## zinc-blende GaAs (space group F-43m), K on Ga's site, charge -2, K relaxed off the site, no free-carrier scattering, 1e20 defects/cm³
PBEsol (partly with r2SCAN force constants) + T-matrix and Boltzmann transport results
remark: the same calculation in r2SCAN missed its lab check on dopants that give free carriers; the defect's scattering is probably a little low; from a small supercell, whose images affect the defect strongly; rough, as an atom is too loosely held to be harmonic
phonon thermal conductivity at 200 K: 16.7 W m⁻¹ K⁻¹
phonon thermal conductivity at 400 K: 10.4 W m⁻¹ K⁻¹
phonon thermal conductivity at 600 K: 7.76 W m⁻¹ K⁻¹

## gaseous GaCl2(NMe2), name: dichloro(dimethylamido)gallium
ωB97X-D3(BJ) results
zero-point vibrational energy (ZPVE): 2.330 eV

## wurtzite gallium nitride (space group P6_3mc, No. 186), Mn_{Ga}–V_{Ga}, net spin moment: 3 μB for charge -2, 4 μB for charge -3
r2SCAN results
remark: such barriers missed their lab check, and real ones can be far lower
classical barrier to electron trapping by the defect in charge state -2, from configuration-coordinate curves: 0.07 eV
Marcus electron-capture barrier, q = -2: 0.06 eV
activation barrier for capture of a hole at charge -3, Marcus model: 1.09 eV

## amorphous InGaZnO4 of low density (4.75 g/cm³), In atom (bonded to 5 O; 3.67 Å from the defect) at an O vacancy holding one H (charge +1; as H on metal; the missing O was bonded to 2 Ga and 1 Zn; nearest metals Zn at 2.0 Å, Ga at 2.5 Å, Ga at 3.3 Å, In at 3.6 Å and In at 3.7 Å)
r2SCAN results
remark: not checked against measurements; a learned potential made the glass; includes a lasting rearrangement of the glass; without the cell's charged background, about 0.2 eV higher per unit of positive charge; with the core hole its sign may differ
In 1s binding energy shift in the initial-state approximation, relative to the In mean in the pristine film: 0.04 eV
change in the atom's initial-state In 1s binding energy on introducing the defect: 0.24 eV

## neutral loss of NH2 on electron ionization of gaseous NiI(NH2) (products: NiI⁺ + NH2 + 2 e⁻)
B2GP-PLYP-D3(BJ)//ωB97X-D3(BJ) results
remark: not checked against measurements; a ground state's spin is unsure; an electronic state is unsure
thermochemical onset at 0 K: 11.60 eV

## the reaction CH2NH2* → CH2NH* + H* on Si-terminated TiSi(210) (axes b < c < a)
rev-vdW-DF2 results
breaking N-H bond distance at the TS: 1.50 Å
imaginary frequency of the transition state (magnitude, rigid slab): 1209 cm^-1
net adsorbate charge at the transition state from Bader analysis: -1.01 e
ZPE correction to E_a,fwd: -0.19 eV

## bond scission in a free Ni(CO)2(PH3) molecule to form Ni(CO)2 and PH3
B2GP-PLYP-D3(BJ)//ωB97X-D3(BJ) results
remark: not checked against measurements
energy required to break the bond at T = 0 K: 1.47 eV

## HfO2, tetragonal, S.G. P42/nmc, -1% biaxial strain relative to the polar phase's (101) plane, lowest-energy orientation for this phase
r2SCAN+rVV10 results
theoretical density: 10.719 g/cm3
effective infrared-active mode frequency: 172 cm^-1